HISS predicts that oxygen-vacancy–hydrogen complex near the interface of an amorphous HfO2 film on amorphous InGaZnO4 (in the amorphous InGaZnO4, 0.8 Å away from interface 1) (remark: one site in one model; shallow levels aren't counted; the passivant doesn't stay bonded at the defect; includes a wider rearrangement of the stack) has a thermodynamically stable charge state for all Fermi levels in the gap of amorphous InGaZnO4 of 3 e.
HISS predicts that Si on Ga's site near the interface of amorphous SiO2 on amorphous InGaZnO4 (1.8 Å into the amorphous InGaZnO4 from interface 2, at a site bonded to 5 O) (remark: one site in one model; shallow levels aren't counted) has a thermodynamically stable charge state for all Fermi levels in the gap of amorphous InGaZnO4 of 1 e.